Simulation summary

Q: What does HSE06 give for a V_N–O complex near the Si3N4/polar Al0.25Ga0.75N interface (Al0.25Ga0.75N(0001) metal face/a-Si3N4 interface 1, 1.2 Å into the Si3N4) (remark: one site in one model; shallow levels aren't counted)?
A: The q (E_VBM ≤ EF ≤ E_CBM, Al0.25Ga0.75N) is 1 e.

Task: estimate the TASK result for a Ga dangling bond (backed by three N) with added Cl near the interface of SiO2 on the polar faces of Al0.25Ga0.75N (0.6 Å into the Al0.25Ga0.75N from interface 1, the metal face, (0001), of Al0.25Ga0.75N against SiO2) (remark: one site in one model; shallow levels aren't counted; a lower structure may be missing; the passivant doesn't stay bonded at the defect; the defect moves or rebonds away from this site).
Answer: q (E_VBM ≤ EF ≤ E_CBM, Al0.25Ga0.75N) 0.00 e